{"compound": "TiCo₄Cu₃", "space_group": "I4/mmm", "method": "SOGGA", "mean density of states in a window of roughly ±0.2 eV centred on EF [states/eV per atom]": 1.162, "spin polarization ratio near the Fermi energy [%]": -60.65, "maximum atom-resolved spin moment [μB]": 1.236}